DFT results

fluorite CaF$_{2}$, B$_{i}$, using elemental reference phases for the atomic chemical potentials by r²SCAN with HSE06 band edges (remark: a lower state may be missing; an unsure finite-size correction; not checked against measurements) => ΔH$_{f}$ (E$_{F}$ = E$_{VBM}$ + E$_{g}$/2) 3.45 eV, most stable charge state with the Fermi level at midgap 3 e